With r2SCAN+rVV10, we obtain for Sc2NiAg (P4/mmm) a DOS near EF (about ±0.2 eV) of 0.680 states/eV per atom and an average electron speed at the Fermi level of 5.252 10⁵ m/s.

With r2SCAN+SOC, we obtain for the IrCu (010) surface (C2/m) (8.0 Å slab) a DOS near EF (about ±0.2 eV) of 0.945 states/eV per atom.

Calculations on the (010) surface of Mo2Si3C5 (Imm2) (15.3 Å film) with HSE06 hybrid DFT yield a DOS near EF (about ±0.2 eV) of 0.252 states/eV per atom.

With rev-vdW-DF2, we obtain for the SrPd2InSi (100) surface (P4/nmm) (8.7 Å slab) a DOS near EF (about ±0.2 eV) of 0.671 states/eV per atom.

Calculations on the Hf5PtZn4 (101) surface (P4/mmm) (9.7 Å slab) with HSE06 hybrid DFT yield a DOS near EF (about ±0.2 eV) of 0.582 states/eV per atom.

Calculations on TaNb2Si2 (P4/mbm) with r2SCAN+SOC yield a DOS near EF (about ±0.2 eV) of 0.536 states/eV per atom.

With HSE06 hybrid DFT, we obtain for the Ti2Ni2Al (101) surface (P4/mbm) (9.6 Å slab) a DOS near EF (about ±0.2 eV) of 0.448 states/eV per atom.

Calculations on the Y2ScGa6 (10-10) surface (P6/mmm) (19.0 Å slab) with mBEEF yield a DOS near EF (about ±0.2 eV) of 0.473 states/eV per atom.

With HSE06 hybrid DFT, we obtain for ScNi2P2 (I4/mmm) a DOS near EF (about ±0.2 eV) of 0.205 states/eV per atom.

Calculations on the Ti5Ge (100) surface (Cmmm) (3.9 Å slab) with HISS yield a DOS near EF (about ±0.2 eV) of 0.628 states/eV per atom.

With r2SCAN+rVV10, we obtain for the Ti5In2Bi (100) surface (I4/mmm) (6.3 Å slab) a DOS near EF (about ±0.2 eV) of 1.174 states/eV per atom.

Calculations on the Sc2InSe (11-20) surface (P63/mmc) (7.3 Å slab) with HSE06 hybrid DFT yield a DOS near EF (about ±0.2 eV) of 0.610 states/eV per atom.

With r2SCAN meta-GGA, we obtain for the SrCaAuZn (010) surface (Amm2) (8.6 Å slab) a DOS near EF (about ±0.2 eV) of 0.683 states/eV per atom.

With SCAN+rVV10, we obtain for the TiNbV (110) surface (P4/nmm) (8.9 Å slab) a DOS near EF (about ±0.2 eV) of 1.412 states/eV per atom.

With DFT (PBEsol), we obtain for the Mg4Ga2N (110) surface (I41/amd) (6.0 Å slab) a DOS near EF (about ±0.2 eV) of 0.403 states/eV per atom.

With rev-vdW-DF2, we obtain for the (101) surface of Rh3Si (I4/mcm) (4.3 Å film) a DOS near EF (about ±0.2 eV) of 1.430 states/eV per atom.